Compound  Symmetry  Case  Functional  E_vac − EF [eV]
trigonal Fe5Ge  P-3m1, trigonal  (01-11) facet  r²SCAN  3.97
A15 Nb3Ir  -  (111) facet  r²SCAN  3.81
orthorhombic Ta4Mn3Os  Pmmm, orthorhombic  (111) facet, NSP calculation  r²SCAN  4.22
tetragonal Pt9In2Bi  P4/mmm, tetragonal  (113) facet  r²SCAN  4.90
Heusler Rh2MnPb  -  (211) facet  r²SCAN  4.18
orthorhombic Ni3Sb  Pmmn, orthorhombic  (100) facet, NSP calculation  GGA-PBEsol  4.77
orthorhombic ThNi5P2  Immm, orthorhombic  (101) facet, NSP calculation  GGA-PBEsol  4.69
orthorhombic ZrRuZn4  Cmcm, orthorhombic  (112) facet  r²SCAN  4.34
orthorhombic Rb6Au2Se  Immm, orthorhombic  (012) facet  r²SCAN+rVV10  1.92
Sc3Ni3Ga  Cmcm  (130) surface, no spin  r²SCAN  3.83
orthorhombic VMnGa5  Cmmm, orthorhombic  (110) facet  r²SCAN  4.40
tetragonal FeZn  P4/mmm, tetragonal  (100) facet  r²SCAN  4.24
orthorhombic LaNi4Si  Cmmm, orthorhombic  (041) facet, NSP calculation  r²SCAN  3.60
orthorhombic LaTh3N4  Cmmm, orthorhombic  (201) facet  r²SCAN+rVV10  2.42
tetragonal NaTlBi2  P4/mmm, tetragonal  (111) facet  r²SCAN  3.56
orthorhombic BaRh5As3  Cmcm, orthorhombic  (010) facet  r²SCAN  4.42